{"compound": "bare monoclinic HfO2(-111)", "system": "surface Hf atom (bonded to 7 O; 1.4 Å below the surface's top heavy atom; one of 3 alike)", "method": "PBEsol ΔSCF on r²SCAN+rVV10 geometries", "remark": "its lab check passed, but had no case like this; less sure for a transition metal in a compound", "Hf 4f7/2 binding energy shift relative to the substrate peak [eV]": -0.22}